DFT results

InGaZnO$_{4}$ in the amorphous phase, O atom (bonded to 3 Ga; 3.35 Å from the defect) at interstitial H (charge -1; as H on metal; nearest metals In at 1.8 Å, Zn at 2.0 Å, Ga at 2.9 Å, Ga at 3.0 Å and Ga at 3.2 Å); HSE06 on r2SCAN geometries (remark: such values missed their lab check; a learned potential made the glass; usually not the lowest form at this charge; includes a lasting rearrangement of the glass); oxygen-17 quadrupolar coupling C_Q 4.13 MHz
In$_{2}$O$_{3}$ in the amorphous phase, O atom (bonded to 4 In; 2.73 Å from the defect) at interstitial H (charge +1; as a hydroxyl; nearest metals In at 2.5 Å, In at 2.5 Å, In at 2.7 Å, In at 2.8 Å and In at 2.9 Å); LAK on r2SCAN geometries (remark: such values missed their lab check; a learned potential made the glass); oxygen-17 quadrupolar coupling C_Q -2.74 MHz
amorphous mixed oxide of indium, gallium and zinc in the atomic proportions 2:1:2, O atom (bonded to 2 In and 1 Ga; 3.44 Å from the defect) at interstitial H (charge -1; as a hydroxyl; nearest metals Zn at 2.4 Å, Zn at 2.4 Å, Zn at 2.6 Å, In at 2.9 Å and In at 3.0 Å); r2SCAN (remark: such values missed their lab check; a learned potential made the glass; it may ionize in a larger cell; metals trap two of the electrons, and in HSE06 such forms are almost never as stable as charge +1; includes a lasting rearrangement of the glass); oxygen-17 quadrupolar coupling C_Q 5.86 MHz; electric field gradient asymmetry parameter 0.19
amorphous mixed oxide of indium, gallium and zinc in the atomic proportions 1:1:4, O atom (bonded to 1 In and 3 Zn at 2.00 to 2.11 Å), pristine structure from quench run 1; r2SCAN (remark: such values missed their lab check; a learned potential made the glass); oxygen-17 quadrupolar coupling C_Q 3.25 MHz; electric field gradient asymmetry parameter 0.62